{"compound": "C14 ZrMn2", "space_group": "P63/mmc, No. 194", "method": "DFT-PBEsol", "DOS within ~0.4 eV of EF [states/eV per atom]": 1.292, "near-EF spin polarization [%]": 12.20, "largest local magnetic moment (spin contribution) [μ_B]": 0.860}
{"compound": "K2AgInF6", "space_group": "Fm-3m, No. 225", "method": "HSE06@PBE", "computed band gap [eV]": 3.40}
{"compound": "Sc2Ge2Te5", "space_group": "P-3m1, No. 164", "method": "DFT (LDA)", "computed smallest direct gap [eV]": 0.800}
{"compound": "GeSi2N4", "space_group": "Pm", "system": "-3% uniaxial strain along [001]", "method": "PET-OMAD-S+D3(BJ) (machine-learned potential)", "average volume per atom [Å³/atom]": 10.8}